DFT results

Within PET-MAD-S 1.6 (machine-learned potential), NbTaO₅ in P2/m, No. 10 (+1.2% (001) biaxial strain) is found to have an energy difference ΔE with respect to the unstrained lattice of 0.628 meV per atom and an average in-plane stress (σ_xx + σ_yy)/2 (tensile > 0) of 0.530 GPa.